Computed values

- orthorhombic Tl2TiO3 (thallium titanium oxide) (space group No. 62): the Bethe-Salpeter equation for an X-ray absorption spectrum (on r2SCAN's bands) (remark: at one of O's 3 sites) O K-edge XANES first-peak cross section (BSE) 2.28 Mb
- tetragonal GeSiS4 (space group No. 82): r2SCAN+rVV10 computed EP at the smallest direct gap 0.05 eV